DFT results

- solid W(C12H10N3)2(NtBu)2 (C12H10N3 has SMILES c1ccc(N=N[N-]c2ccccc2)cc1), molecular solid, space group: P-1, formula units per primitive cell: 2: rev-vdW-DF2 (remark: this method missed its lab check on differences between like compounds; this functional's sublimation energies depend on the pseudopotentials) static sublimation energy (no vibrations) 178.4 kJ/mol, sublimation enthalpy at 298 K (estimated as the static energy minus 2RT) 173.4 kJ/mol, energy to separate the crystal into unrelaxed molecules 192.0 kJ/mol, energy change of a free molecule on relaxing from its shape in the crystal -13.6 kJ/mol
- solid Ti(C8H9)(C7H7) (C8H9 has SMILES C=CCc1ccc[cH-]1, C7H7 has SMILES C1=CC=C[CH-]C=C1), molecular crystal, space group P21/c, 4 formula units per primitive cell, hypothetical packing copied from the Zr analogue, an ordered model of a disordered crystal: PBE0-D4//rev-vdW-DF2 (remark: the same calculation in rev-vdW-DF2 missed its lab check on differences between like compounds) static sublimation energy (no vibrations) 95.6 kJ/mol, sublimation enthalpy at 298 K (estimated as the static energy minus 2RT) 90.6 kJ/mol, D4 dispersion part of the static sublimation energy 101.8 kJ/mol